Simulation summary

With LAK on r2SCAN geometries, we obtain for an In atom (bonded to 6 O; 3.00 Å from the defect) at interstitial H (charge -1; as a hydroxyl; nearest metals Ga at 2.5 Å, In at 2.7 Å, In at 3.0 Å, In at 3.0 Å and In at 3.3 Å) in amorphous In-Ga-Zn-O (In:Ga:Zn = 3:1:1) (remark: such values missed their lab check, which had only other elements; a learned potential made the glass; it may ionize in a larger cell; metals trap two of the electrons, and in HSE06 such forms are almost never as stable as charge +1; includes a lasting rearrangement of the glass; the sign means little, as η is near 1) a ¹¹⁵In quadrupole coupling C_Q (eQV_zz/h) of 185 MHz.

Calculations on the gas-phase protolysis ScCp3 + HI → ScCp2I + CpH with PW6B95-D3(BJ)//ωB97X-D3(BJ) (remark: the same calculation in ωB97M-V missed its lab check on activation energies) yield a Δ‡H at 298 K (singlet PES, referenced to separated reactants) of 5.8 kJ mol⁻¹.

Calculations on H_i defect in amorphous Ga-Zn oxide, cation ratio Ga:Zn = 5:1 (charge -1, with H bonded to Ga at 1.71 Å, Zn at 1.74 Å, and 2.56 Å from the nearest O) with DFT (r2SCAN) (remark: a learned potential made the glass; this method's wavenumbers just missed their lab check) yield a frequency of the highest harmonic H mode of 1566 cm^-1 and a Bader atomic charge of H of -0.48 e.

Calculations on HfO2 with the monoclinic P21/c structure, Y acceptors on 12.5% of the cation sublattice, O-site vacancies (3.12%) providing charge compensation (stress-free, one quasi-random Hf28Y4O62 cell) with HSE06 on r2SCAN+rVV10 geometries (remark: not checked against measurements) yield a total energy difference with respect to the polar Pca2_1 polymorph of -43.6 meV per formula unit.

With transition-state theory on HSE06-D3(BJ)//r2SCAN+rVV10, we obtain for the reaction SiH3Cl(g) → SiH2Cl* + H* (dissociative adsorption) at the two atoms of one dimer (bare Si and bare Si) on otherwise Cl-covered Si(001)-2×1 (2.36 nm² cell) (remark: r2SCAN+rVV10 missed its lab check on barriers) a log10 of the gas-surface reaction rate per available site (s⁻¹) at a reactant partial pressure of 1 Torr and 800 °C of 4.5, a log10 of the gas-surface reaction rate per available site (s⁻¹) at a reactant partial pressure of 1 Torr and 1000 °C of 4.2, a common logarithm of the rate coefficient in s⁻¹ for reaction from the adsorbed state at T = 400 °C of 11.3, a common logarithm of the rate coefficient in s⁻¹ for reaction from the adsorbed state at T = 600 °C of 11.6, a common logarithm of the rate coefficient in s⁻¹ for reaction from the adsorbed state at T = 800 °C of 11.8 and a common logarithm of the rate coefficient in s⁻¹ for reaction from the adsorbed state at T = 1000 °C of 11.9.

Calculations on the Σ29 (730)[001] symmetric tilt grain boundary in bcc Nb with DFT (r2SCAN) (remark: not checked against measurements; may depend on the cell's size) yield an interfacial work of separation of 3.57 J/m².

With r2SCAN+rVV10, we obtain for wurtzite Al0.67Sc0.33N co-doped with Zn (8.33% of cation sites) and Ti (8.33% of cation sites) (stress-free, one quasi-random Al24Sc16Ti4Zn4N48 cell, single domain) an unrelaxed-ion elastic constant C33 of 343 GPa.

With DFT (r2SCAN), we obtain for an H atom (neighbours Ga at 1.68 Å (which has 3 O), Ga at 1.74 Å (3 O); nearest O at 2.66 and 2.72 Å) at an O vacancy holding one H (charge 0; as H on metal; the missing O was bonded to 3 Ga; nearest metals Ga at 1.9 Å, Ga at 1.9 Å, Ga at 2.0 Å, Ga at 3.3 Å and Ga at 3.3 Å) in amorphous In-Ga-Zn-O (In:Ga:Zn = 1:3:2) (remark: a learned potential made the glass; it may ionize in a larger cell; this form is never the stable one in HSE06) a s-like net spin within the atom's PAW radius of 0.008 electrons.